formula, space group, case, functional, remark, result
Y4Rh, I-42d, "Co atom occupying a Rh lattice site (Co_Rh), 1 out of 6", GGA-PBEsol, doubtful, net spin magnetization integrated over the cell 2.353 μ_B
Ti4Si3Ge, P2/m, "neutral Ge vacancy (V_Ge), 32 atoms per supercell", GGA-PBEsol, -, D(E) averaged from about 0.4 eV below to about 0.4 eV above EF 0.677 states/eV per atom
La3RhSe2, I4/mmm, "(001) surface, 8.9 Å film", HSE, -, work function Φ 2.73 eV
RhCo3Pt, R3m, "(11-20) face, 7.8 Å thick", r²SCAN, -, average nearest-neighbor distance 2.413 angstrom; film thickness (nucleus to nucleus) 6.798 angstrom; minimum atomic pair distance r_min 2.284 angstrom
TiNi2ZnAl4, I4/mmm, "Mo substituting for Ti, 1 in 4", vdW-DF3-opt2, -, D(E) averaged from about 0.4 eV below to about 0.4 eV above EF 0.352 states/eV per atom
Pd5Cu4, I4/mmm, "(101) face, 6.7 Å thick", WC, -, work function Φ 4.88 eV
BaSrPdAg, F-43m, "neutral Ba vacancy (V_Ba), 32 atoms per supercell, pure elements as reference", r2SCAN+SOC, -, formation enthalpy 1.88 eV
Ta4V2C3, P3m1, "neutral vanadium interstitial, 36 atoms per supercell", mBEEF, -, D(E) averaged from about 0.4 eV below to about 0.4 eV above EF 0.417 states/eV per atom